Calculated properties

α-cristobalite SiO2(101) with 4.9 single silanols per nm², band of the twist of CH2 bonded to C and N (one mode per cell) at the reacting site before the step O-Hf(NEtMe)(OH)2* + H2O → O-Hf(OH)3* + HNEtMe (earlier: Hf(NEtMe)4 binds at O-H and loses NEtMe as HNEtMe, then H2O replaces the grafted group's NEtMe with OH, releasing HNEtMe (twice)), 1.6 nm² cell; PBEsol (remark: such values missed their lab check in r2SCAN+rVV10); harmonic wavenumber 1283 cm-1